First-principles data

formula, case, theory, remark, "energy of adsorption on the initially bare film, per HF (negative when energetically favoured) [eV]"
a free-standing (001) film of 6 cation layers cut from tetragonal (P42/nmc) Hf0.5Zr0.5O2, "indexed on a 3.6 × 3.6 × 5.2 Å cell, Hf and Zr in alternate planes, with 2 HF taken up on each face per 26 Å² cell", one-shot HSE06 on r²SCAN+rVV10 orbitals and geometries, not checked against measurements; the bare film is only metastable; it may have no barrier to the lower form; only metastable, -1.412